Calculated properties

With r²SCAN+rVV10, we obtain for H₂S(ads) on a-SiO₂, OH site density 4.1 /nm² (associative (non-dissociative) adsorption at 0.69 nm⁻²) (remark: one small patch, and a learned potential made the glass; the surface is metastable, as it has a lower form) a deformation energy of the surface of 0.03 eV, a deformation energy of the adsorbate of 0.00 eV, an interaction energy of the deformed adsorbate and surface of -0.53 eV, a nonlocal dispersion term of the adsorption energy of -0.13 eV, a zero-point energy change on adsorption of 0.06 eV and a highest harmonic wavenumber of the adsorbate of 2687 cm-1. Calculations on NbCl5 adsorbed on Si(100)-(2×1), with one Cl on each dimer atom (coverage 0.85 per nm², intact) with r²SCAN+rVV10 yield a deformation energy of the surface of 0.03 eV, a deformation energy of the adsorbate of 0.10 eV, an interaction energy of the deformed adsorbate and surface of -0.53 eV, a nonlocal dispersion term of the adsorption energy of -0.35 eV, a zero-point energy change on adsorption of 0.01 eV and a highest harmonic wavenumber of the adsorbate of 447 cm-1.